Computed values

Y2NiPdGa4 (space group Amm2); r2SCAN; formation energy: -0.76 eV/atom
trigonal Pt2 Se3 Sn1 (space group P-3m1); r2SCAN; formation energy: -0.43 eV/atom
BaHo2NiO5 (space group Immm); r2SCAN+U; formation energy: -3.17 eV/atom
K2PaF7 (space group C2/c); r2SCAN; formation energy: -3.77 eV/atom
orthorhombic Ge3 Si1 Yb4 (space group Pmm2); r2SCAN; formation energy: -0.80 eV/atom
orthorhombic Hf1 Rh2 (space group Cmmm); r2SCAN; formation energy: -0.88 eV/atom
cubic Fe2 Ta1 Ti1 (space group Fm-3m); r2SCAN; formation energy: -0.14 eV/atom
tetragonal Ca1 Co1 F4 (space group I4₁/a); r2SCAN+U; formation energy: -3.29 eV/atom
LuPbH (space group P-6m2); r2SCAN; formation energy: -0.59 eV/atom
Sc2PdPt2Zn (space group Ibam); r2SCAN; formation energy: -1.00 eV/atom
triclinic Br6 Cs1 H1 Os1 (space group P-1); r2SCAN+rVV10; formation energy: -0.65 eV/atom
monoclinic Ce1 S6 Yb3 (space group P2₁/m); r2SCAN+rVV10; formation energy: -2.19 eV/atom
tetragonal Sc5 Zr4 (space group I4/mmm); r2SCAN; formation energy: 0.06 eV/atom
orthorhombic Ba1 Ca2 Mg1 Se4 (space group Cmcm); r2SCAN+rVV10; formation energy: -2.09 eV/atom
Ti3V3Pt2 (space group R32); r2SCAN; formation energy: -0.61 eV/atom
tetragonal Pd9 Ta1 Ti2 (space group P4/mmm); r2SCAN; formation energy: -0.55 eV/atom
monoclinic Na2 Ni2 Np1 Te4 (space group C2/m); r2SCAN+rVV10; formation energy: -0.74 eV/atom
orthorhombic Ca1 Ga1 La1 (space group Cmcm); r2SCAN; formation energy: -0.45 eV/atom
triclinic Ni8 Rh6 Ta1 (space group P-1); r2SCAN; formation energy: -0.09 eV/atom
CeAgAsO (space group P4/nmm); r2SCAN; formation energy: -1.88 eV/atom
rhombohedral Ac2 Rh1 (space group R-3m); r2SCAN+rVV10; formation energy: -0.56 eV/atom
orthorhombic Li1 Np1 Se4 Zr1 (space group Imma); r2SCAN+rVV10; formation energy: -1.63 eV/atom
tetragonal Al2 Hf1 Ir2 Mn2 Ti1 (space group P-4m2); r2SCAN; formation energy: -0.73 eV/atom
tetragonal Ca1 Ga1 Mg2 (space group P4/nmm); r2SCAN; formation energy: -0.26 eV/atom
tetragonal Br2 Dy1 Er1 O2 (space group P4mm); r2SCAN+rVV10; formation energy: -3.31 eV/atom
CrNi6Zn3 (space group P21/m); r2SCAN; formation energy: -0.12 eV/atom
monoclinic Br4 Fe1 Rb1 (space group P2₁/m); r2SCAN+U+rVV10; formation energy: -1.12 eV/atom
Lu6Ni2Sn (space group Immm); r2SCAN; formation energy: -0.43 eV/atom
tetragonal Cu1 La1 Ni1 P2 (space group I-4m2); r2SCAN; formation energy: -0.94 eV/atom
tetragonal Ge2 N1 Sc4 (space group I4/mmm); r2SCAN; formation energy: -1.22 eV/atom
rhombohedral Ag1 Cu1 Ga2 Sc4 (space group R-3m); r2SCAN; formation energy: -0.49 eV/atom
rhombohedral Hf1 Mg4 N8 Nb3 (space group R-3m); r2SCAN; formation energy: -1.32 eV/atom